Sc2ZrIn (P4/mmm), +1% biaxial strain in the (001) plane by PET-OMAD-S (machine-learned potential) (remark: doubtful: it relaxed to a cell whose proportions differ from the given one's by over 8%) => softest optical mode frequency at q = 0 (negative if unstable) 95.71 cm-1
Nd3BaN (Pm-3m) by HISS => net magnetic moment μ 2.31 μ_B/atom
NbTiVSi₆ (Fmm2) by GGA-PBEsol => bulk resistivity at room temperature 24.4 μΩ cm
beta-Sn by r²SCAN => bulk resistivity at room temperature 11.2 μΩ cm; vs observed: resistivity 11 μΩ cm (white, 298 K)